Calculated properties

EAM (force field) run on Fe7Pd (Pmmm) (remark: without LO-TO splitting) finished: highest zone-center phonon = 312 cm-1
r²SCAN+D3(BJ) run on Hf1 O5 Se1 Zr1 (Pm) finished: shear modulus (Hill average) = 37.91 GPa, Young's modulus (Hill average) = 97.29 GPa, Poisson's ratio (Hill average) = 0.283
PBEsol run on Cu3Ag (I4/mmm), on the lattice of Cu3In finished: calculated band gap = 0.00 eV
MACE-MPA-0 (machine-learned potential) run on Al2 Mg1 O6 Pb1 (R3), constrained to the MgAl2GeO6 lattice finished: elastic constant C44 = 108.5 GPa, Poisson's ratio (Hill average) = 0.320, longitudinal speed of sound in a polycrystal = 7.752 km/s, transverse speed of sound in a polycrystal = 3.988 km/s, elastic Debye temperature = 631.5 K
PBEsol run on NaC9H7O7 (P-1), -1% [001] uniaxial strain finished: energy relative to the unstrained cell = 0.109 meV/atom, uniaxial stress, positive in tension = -0.332 GPa
PBEsol+DMFT run on ordered TiIn0.5Al0.5 (P4/mmm), biaxially strained by -1.6% in the (100) plane finished: largest lasting moment of a d shell in the paramagnet = 0.299 μB, largest instantaneous moment of a d shell = 1.666 μB, mass enhancement of the quasiparticles = 1.322
PBEsol run on Ni1 Si2 Zn1 Zr1 (I-4m2) finished: density of states within about 0.2 eV of the Fermi level = 0.262 states/eV per atom, shear modulus (Hill average) = 73.37 GPa, Young's modulus (Hill average) = 190.6 GPa, elastic constant C11 = 242.1 GPa, elastic constant C12 = 107.5 GPa, elastic constant C13 = 116.2 GPa
r2SCAN run on B2 Co3 Ga2 (Cmmm) finished: formation energy = -0.11 eV/atom
TASK run on 3R-silver gallium oxide, +1.6% [0001] uniaxial strain (remark: doubtful) finished: hole mass (harmonic mean over directions) = 0.749 m_e
PBEsol run on Mn5Au3 (P4/mmm) (remark: not the ground state) finished: density of states within about 0.2 eV of the Fermi level = 0.755 states/eV per atom, spin polarisation near the Fermi level = 2.61 %, shear modulus (Hill average) = 54.98 GPa, Young's modulus (Hill average) = 145.8 GPa, elastic constant C11 = 202.5 GPa, elastic constant C12 = 87.97 GPa
HSE06 run on Na5H4F (R-3m), +1% biaxial strain in the (0001) plane, other dimensions held finished: mean distance to the nearest neighbour = 2.396 Å, shortest distance from H to its first shell of neighbours = 2.407 Å, longest distance from H to its first shell of neighbours = 2.409 Å
r2SCAN run on SrMgSi (Pnma), -2% uniaxial strain along [100] finished: volume = 25.0 Å³/atom
HSE12s run on Y2Si2O7 (Fd-3m), +1% uniaxial strain along [110], other dimensions held finished: calculated smallest direct gap = 7.128 eV
GW (G0W0@PBE) run on C16H8F6O6S2 (P-1), at 1.5 GPa finished: calculated smallest direct gap = 3.667 eV
r2SCAN run on Te4 V2 Zr1 (C2/m) (remark: doubtful: it includes the strain energy of another functional's geometry) finished: formation energy = -0.71 eV/atom
AM05 run on ordered Sn1.5Si1.5N4 (R3) (remark: doubtful: it includes the strain energy of another functional's geometry) finished: formation energy = -0.30 eV/atom
r2SCAN run on Be1 Cd2 Se2 Te1 (P3m1) finished: bulk modulus = 53 GPa
r²SCAN+rVV10 run on Mo2 O8 Ta1 (P-3m1) finished: density of states within about 0.4 eV of the Fermi level = 0.281 states/eV per atom
MACE-MPA-0 (machine-learned potential) run on InGaAl2Sb4 (P222) finished: volume = 25.0 Å³/atom
DSH run on NaBaAgTiS4 (I-4) finished: calculated band gap = 2.49 eV
MS-PBEl run on Cl1 H1 O1 Sr1 (P63mc), biaxially strained by +1.5% in the (11-20) plane finished: energy relative to the unstrained cell = 1.216 meV/atom, mean in-plane stress, positive in tension = 0.812 GPa
PBEsol run on Ca1 F6 Ni1 (R-3) (remark: doubtful: two programs disagree under PBEsol) finished: reflectance at 589 nm = 10.31 %, refractive index at 589 nm = 1.930
HSE06 run on chalcopyrite silver gallium telluride, P = 0.5 GPa finished: change in volume = -1.091 %
HSEsol run on NbS (I41md) finished: density of states within about 0.2 eV of the Fermi level = 0.439 states/eV per atom, mean Fermi velocity = 5.827 10⁵ m/s
HSE06 run on Ga2 Mg1 S1 Se3 (P1) finished: electron effective mass = 0.22 m_e
PBEsol run on Cs2 S2 Zn1 (Ibam), constrained to the Rb2ZnS2 lattice finished: electron effective mass = 0.57 m_e
LDA run on C26H18Se2 (P-1), at 1 GPa (remark: doubtful) finished: hole mass (harmonic mean over directions) = 3.541 m_e
MACE-MPA-0 (machine-learned potential) run on Al1 Ba1 O4 Pr1 (Cmcm) finished: formation energy = -3.11 eV/atom
HSE06 run on ordered AlP0.5Sb0.5 (P3m1) finished: calculated smallest direct gap = 0.941 eV
PBEsol run on CsMgF3 (cesium magnesium fluoride) (Pm-3m), initial structure: I4/mcm finished: energy relative to the Pm-3m structure = 0.00 meV/atom
PBEsol run on As4 Ga3 In4 Sb3 (R3m), P = 8 GPa (remark: doubtful: the gap is so narrow that the bands may be inverted) finished: electron effective mass = 0.03 m_e
TASK run on GaAsO4 (P21/c) finished: hole mass (harmonic mean over directions) = 1.379 m_e